Crystal, System, Theory, Remark, Result
a-InGaZnO4 with 6.9 surface OH sites per nm², "band of the O-H stretch of hydrogen-bonded OH bonded to Ga and In (one mode per cell) at the reacting site before the step O-H* + O-AlMe2* → (O)2AlMe* + CH4 (earlier: AlMe3 monomer binds at O-H and loses Me as CH4), 1.2 nm² cell", DFT (PBEsol), "one small patch, and a learned potential made the glass", mean bond distance of the stretching bonds 0.996 Å
α-cristobalite SiO2(101) with a single-silanol density of 4.9 nm⁻², "band of the O-H stretch of hydrogen-bonded OH bonded to Si (one mode per cell) at the reacting site after the step O-H* + HfCl4 → O-HfCl3* + HCl, 1.6 nm² cell", r2SCAN+rVV10, the product may have lower forms, mean bond distance of the stretching bonds 0.969 Å; axial component of the bond's Cartesian interatomic force constant 45.3 eV/Å²; H···Cl hydrogen bond distance 2.26 Å
H/Si(110) (H-capped everywhere but the reacting site), "band of the symmetric Ge-H stretch of GeH3 bonded to Si (mixed with the symmetric Ge-H stretch of GeH3 bonded to Ge; one mode per cell) at the reacting site after the step Ge2H6(g) → GeH3* + GeH3* (at two bonded surface atoms (bare Si and bare Ge)), 1.3 nm² cell", r2SCAN+rVV10, the product may have lower forms, mean bond distance of the stretching bonds 1.533 Å; axial component of the bond's Cartesian interatomic force constant 15.4 eV/Å²; proportion of the band due to the named motion 76 %
"NH2/NH-terminated β-Si3N4(0001) (6.0 NH2 nm⁻², 6.0 NH nm⁻²)", "band of the Si-N stretch of NH2 bonded to Hf and Si (mixed with the motion of the slab's own bonds; symmetric Si-N stretch of N bonded to Hf and two Si; 5 modes per cell) at the reacting site after the step N-HfCl2(NH2)* + NH3 → N-HfCl(NH2)2* + HCl (earlier: HfCl4 binds at N-H and loses Cl as HCl, then NH3 replaces the grafted group's Cl with NH2, releasing HCl), 1.5 nm² cell", rev-vdW-DF2, the product may have lower forms, mean bond distance of the stretching bonds 1.766 Å
"HfO2(-111) (monoclinic, hydroxylated, terminal OH 2.3/nm², bridging OH 2.3/nm²)", "band of the symmetric Si-Cl stretch of Cl bonded to Si (mixed with the Hf-O stretch of O bonded to three Hf and Si; skeletal bend at Si bonded to two Cl, two O and Si; the lower in wavenumber of 2 such; one mode per cell) at the reacting site after the step O-H* + Si2Cl6 → O-Si(SiCl3)Cl2* + HCl (SiCl3 = trichlorosilyl), 1.3 nm² cell", DFT (PBEsol), the product may have lower forms, mean bond distance of the stretching bonds 2.057 Å
4H-SiC(0001) with 1 ML of OH atop the surface Si atoms, "band of the Si-O stretch of OH bonded to Si (the higher in wavenumber of 2 such; one mode per cell) at the reacting site before the step O-H* + HfCl4 → O-HfCl3* + HCl, 1.0 nm² cell", DFT (PBEsol), an idealized termination, mean bond distance of the stretching bonds 1.665 Å
hydroxylated α-Al2O3(0001) surface with 15.3 bridging OH groups per nm², "band of the O-H stretch of weakly hydrogen-bonded OH bonded to two Al (the highest in wavenumber of 3 such; 2 modes per cell) at the reacting site after the step Ru(dmbd)(CO)3 → Ru(dmbd)(CO)2* + CO (dmbd = 2,3-dimethylbutadiene), 1.4 nm² cell", r2SCAN+rVV10, the product may have lower forms, mean bond distance of the stretching bonds 0.957 Å; axial component of the bond's Cartesian interatomic force constant 50.8 eV/Å²; H···C hydrogen bond distance 2.50 Å
bare Mo(110), "band of the C-C stretch of CH2 bonded to C and Ru (mixed with the C-C stretch of CH3 bonded to C; one mode per cell) at the reacting site after the step Ru(dmbd)(CO)3 → Ru(dmbd)(CO)2* + CO* (dmbd = 2,3-dimethylbutadiene), 1.1 nm² cell", r2SCAN+rVV10, the product may have lower forms, mean bond distance of the stretching bonds 1.429 Å; axial component of the bond's Cartesian interatomic force constant 28.1 eV/Å²; proportion of the band due to the named motion 51 %
"OH/H-terminated Ge(100)-(2×1) (one of each per dimer, all OH on the same side of the dimer row)", "band of the Ge-O stretch of OH bonded to Ge (4 modes per cell) at the reacting site before the step O-H* + SiMe3(NMe2) → O-SiMe3* + HNMe2, 1.3 nm² cell", rev-vdW-DF2, -, mean bond distance of the stretching bonds 1.828 Å